{"compound": "CaBi₂SnO₆", "space_group": "R3̄", "system": "(0001) biaxial strain, ε = -1.5%", "method": "SCAN", "mean electron effective mass [electron masses]": 0.53}
{"compound": "ordered InTe₀.₅S₀.₅", "space_group": "Cm", "method": "PBEsol", "mean electron effective mass [electron masses]": 0.30}
{"compound": "PbGeSSe", "space_group": "Pmc2₁", "system": "(010)-plane biaxial strain: -1.5%, cell clamped out of plane", "method": "LDA", "remark": "doubtful", "mean electron effective mass [electron masses]": 0.20}
{"compound": "LiAuTe", "space_group": "Fddd", "method": "r2SCAN", "mean electron effective mass [electron masses]": 0.37}
{"compound": "orthorhombic tin(II) selenide", "space_group": "Pnma", "system": "+0.75% uniaxial deformation along [010]", "method": "rev-vdW-DF2", "mean electron effective mass [electron masses]": 0.15}
{"compound": "Cu2WS2Se2", "system": "sheet, +0.8% biaxial strain in its plane", "method": "GLLB-SC", "mean electron effective mass [electron masses]": 1.13}
{"compound": "ordered AlAs₀.₂₅Sb₀.₇₅", "space_group": "Cm", "system": "(010) biaxial strain, ε = -1.5%", "method": "PBEsol", "mean electron effective mass [electron masses]": 0.27}
{"compound": "InGaAlN3", "space_group": "Cm", "system": "+3% biaxial strain in the (001) plane, other dimensions held", "method": "PBEsol", "mean electron effective mass [electron masses]": 0.13}
{"compound": "Y2InGaO6", "space_group": "P-6m2", "system": "-1% uniaxial strain along [1-100]", "method": "PBEsol", "mean electron effective mass [electron masses]": 0.37}
{"compound": "Ba4Y2ScAlSe10", "space_group": "Cm", "method": "r2SCAN", "mean electron effective mass [electron masses]": 0.50}
{"compound": "PbCdTe2", "space_group": "R3m", "method": "LDA", "mean electron effective mass [electron masses]": 0.31}
{"compound": "ordered PbS₀.₅Se₀.₂₅Te₀.₂₅", "space_group": "P2/m", "method": "optB88-vdW", "remark": "doubtful", "mean electron effective mass [electron masses]": 0.15}
{"compound": "Na2PtO3", "space_group": "Fddd", "system": "-3% biaxial strain in the (001) plane, other dimensions held", "method": "WC", "mean electron effective mass [electron masses]": 1.81}
{"compound": "pyrite-type stannic oxide", "space_group": "Pa3̄", "system": "P = 6 GPa", "method": "PBEsol+D3", "mean electron effective mass [electron masses]": 0.11, "lab value": "SnO2 (P42/mnm) at ambient pressure: electron mass 0.3 m_e (density-of-states)"}
{"compound": "ScInGaN3", "space_group": "P3m1", "system": "-2.4% biaxial strain in the (10-10) plane, other dimensions held", "method": "PBEsol", "mean electron effective mass [electron masses]": 0.40}
{"compound": "ordered Sn₀.₅Ge₀.₅S", "space_group": "Pmn2₁", "method": "rVV10", "mean electron effective mass [electron masses]": 0.35}
{"compound": "ordered InSe₀.₇₅S₀.₂₅", "system": "2D sheet", "method": "PBE", "mean electron effective mass [electron masses]": 0.20}
{"compound": "RuO₄ (ruthenium(VIII) oxide)", "space_group": "C2/c", "system": "P = 4 GPa", "method": "rev-vdW-DF2", "mean electron effective mass [electron masses]": 3.10}
{"compound": "ScB₄N₅", "space_group": "R3m", "method": "LAK", "mean electron effective mass [electron masses]": 3.03}
{"compound": "CdS", "space_group": "P63mc", "system": "on the lattice of CdSe", "method": "PBE", "mean electron effective mass [electron masses]": 0.10, "lab value": "unstrained CdS (P63mc): electron mass 0.2 m_e (300 K)"}
{"compound": "Cd6TeS3Se2", "space_group": "Cm", "system": "-1% biaxial strain in the (001) plane", "method": "r2SCAN", "mean electron effective mass [electron masses]": 0.12}
{"compound": "CdMnTe₂", "space_group": "P3m1", "method": "PBE", "remark": "not the ground state", "mean electron effective mass [electron masses]": 1.18}
{"compound": "ordered AgAlSe₀.₅S₁.₅", "space_group": "C2", "method": "PBE+D3(BJ)", "mean electron effective mass [electron masses]": 0.20}
{"compound": "HfSnS4", "space_group": "P3m1", "system": "+2% biaxial strain in the (0001) plane", "method": "PBE", "mean electron effective mass [electron masses]": 0.59}
{"compound": "K₂S₃ (potassium trisulfide)", "space_group": "Cmc2₁", "method": "PBE", "mean electron effective mass [electron masses]": 0.57}
{"compound": "AgAu₃S₂", "space_group": "C2/m", "method": "PBE+D3(BJ)", "remark": "doubtful: the gap is so narrow that the bands may be inverted", "mean electron effective mass [electron masses]": 0.31}
{"compound": "CsY2CAs", "space_group": "P4mm", "method": "PBE", "remark": "doubtful", "mean electron effective mass [electron masses]": 0.70}
{"compound": "ordered Cd₀.₈₇₅Hg₀.₁₂₅S", "space_group": "Cm", "method": "PBEsol+D3", "mean electron effective mass [electron masses]": 0.11}
{"compound": "ordered Zn₃Ga₀.₅Al₁.₅O₆", "space_group": "Cm", "system": "-1% uniaxial deformation along [001]", "method": "PBE", "mean electron effective mass [electron masses]": 0.25}
{"compound": "HfSi7C8", "space_group": "P3m1", "method": "RPBE", "mean electron effective mass [electron masses]": 0.50}
{"compound": "high-temperature clinoenstatite (MgSiO3)", "space_group": "C2/c", "system": "+1% biaxial strain in the (010) plane, other dimensions held", "method": "PBE", "mean electron effective mass [electron masses]": 0.41}
{"compound": "Pb₃SSeTe", "space_group": "I4mm", "method": "LDA", "remark": "doubtful: the gap is so narrow that the bands may be inverted", "mean electron effective mass [electron masses]": 0.71}